First-principles data

HSE06 predicts that LaScWO<sub>6</sub> (P312) (in the unit cell of LaAlWO<sub>6</sub>) has a nearest-neighbor distance averaged over all atoms of 1.961 Å and an avg. NN distance at the Sc site (6 neighbors) of 2.024 Å. PBEsol gives NiGe (P4/mmm) (on the lattice of NiSi) a nearest-neighbor distance averaged over all atoms of 2.453 Å and an avg. NN distance at the Ge site (12 neighbors) of 2.504 Å. r²SCAN gives KGeO (I4/mmm) (in the unit cell of RbGeO) a nearest-neighbor distance averaged over all atoms of 2.122 Å and an avg. NN distance at the K site (5 neighbors) of 2.879 Å. r²SCAN gives Ti<sub>2</sub>Ir (I4/mcm) (in the unit cell of Zr<sub>2</sub>Ir) a nearest-neighbor distance averaged over all atoms of 2.771 Å and an avg. NN distance at the Ti site (15 neighbors) of 3.293 Å. PBEsol predicts that InGaPSb (P3m1) (on the lattice of InGaAsSb) has a nearest-neighbor distance averaged over all atoms of 2.523 Å and an avg. NN distance at the P site (4 neighbors) of 2.566 Å. r²SCAN gives ZrTaRu2 (P4/mmm) (+2.4% uniaxial strain along [100], other dimensions held) a nearest-neighbor distance averaged over all atoms of 2.771 Å, a shortest bond length from Ru to its first coordination sphere of 2.738 Å and a longest Ru–X distance (X = first-shell neighbor) of 3.543 Å. PBEsol gives MnFe<sub>14</sub>Al (Cmmm) (+1.5% strain along the [001] axis, no transverse cell relaxation) a nearest-neighbor distance averaged over all atoms of 2.418 Å, a shortest bond length from Al to its first coordination sphere of 2.423 Å and a longest Al–X distance (X = first-shell neighbor) of 2.800 Å. PBEsol predicts that VCrO<sub>2</sub> (R-3m) (spin spiral with a rotation angle of 120°) has a nearest-neighbor distance averaged over all atoms of 1.918 Å. HSE06 predicts that RbAlAsH (P6<sub>3</sub>mc) (in the unit cell of RbAlPH) has a nearest-neighbor distance averaged over all atoms of 2.099 Å and an avg. NN distance at the As site (3 neighbors) of 2.431 Å. PBEsol predicts that low-temperature monoclinic BaBiO<sub>3</sub> (P2<sub>1</sub>/c) ([010]–[100] shear strain: +2.4%) has a nearest-neighbor distance averaged over all atoms of 2.258 Å, a shortest bond length from O to its first coordination sphere of 2.126 Å and a longest O–X distance (X = first-shell neighbor) of 2.309 Å. r²SCAN predicts that In2Ga3P4Sb (Cm) (on the lattice of In2Al3P4Sb) has a nearest-neighbor distance averaged over all atoms of 2.429 Å and an avg. NN distance at the Ga site (4 neighbors) of 2.434 Å. PBEsol predicts that Fe<sub>5</sub>Cu<sub>2</sub>Ni (R-3m) (in the unit cell of Ru<sub>5</sub>Cu<sub>2</sub>Ni) has a nearest-neighbor distance averaged over all atoms of 2.528 Å and a mean first-shell distance at the Fe site of 2.665 Å.